Calculated properties

Calculations on the second intermediate in the aqueous cleavage of the Si-N bond of Si(OH)3-NHSiH3 (a cluster model of silicon nitride) by HO2⁻ (keeping its O-O bond) (3 further explicit waters, etchant at 1 mol/L, associative path; at this point: adduct) with B3LYP-D4/C-PCM yield a silicon–nitrogen separation along the bond to the leaving group of 2.051 angstrom.